Simulation summary

1. the reaction SiH3Cl* → SiH3* + Cl* on Ru/Si-terminated CsCl-type RuSi(110) precovered with 2.1 tmm per nm², 0.97 nm² cell, tmm: trimethylenemethane: harmonic transition-state theory on RPBE//rev-vdW-DF2 (remark: it may split as it lands; the barrier may be too high, as the path starts above the reactants' lowest state; the path may rise further; only an estimate, as no saddle converged) log10(k_f/s⁻¹) at 200 °C 3.9, log10(k_f/s⁻¹) at 300 °C 5.4, log10(k_f/s⁻¹) at 400 °C 6.5
2. one Na adatom on free-standing graphene with an isolated C vacancy at a biaxial tensile strain of 4%, at its adsorption site: r2SCAN+rVV10 (remark: the spin state depends on the k-mesh) local magnetic moment on the Na atom from Hirshfeld partitioning 0.02 μ_B, M_tot 1 μ_B
3. OH-terminated α-cristobalite SiO2(101) with 4.9 OH nm⁻² as single silanols, reaction O-H* + AsCl3 → O-AsCl2* + HCl (first ligand exchange), 1.63 nm² surface cell: HSE06-D3(BJ)//r2SCAN+rVV10 with a CCSD(T) cluster correction (remark: not checked against measurements) reactant adsorption energy (negative if bound) -0.61 eV, ΔE_rxn (separated reactants → separated products) -0.05 eV, energy of reaction with all products still adsorbed, relative to the isolated reactants -0.32 eV, desorption energy of the gas-phase product 0.26 eV
4. polar orthorhombic ZrO2 (space group 29) with a cation-site Ti fraction of 12.5%, (001) epitaxial film, biaxial strain of +2%, alloy modelled by one Zr28Ti4O64 SQS, spatially uniform switching by oxygen transit through the metal planes, via Pbcm: LDA (remark: the same calculation in r2SCAN+rVV10 missed its lab check; real films switch at far lower fields) forward-switching intrinsic E_c, from the steepest gradient of the energy–polarization path 12.5 MV/cm, intrinsic coercive field for backward switching, from the steepest slope of the energy path 12.3 MV/cm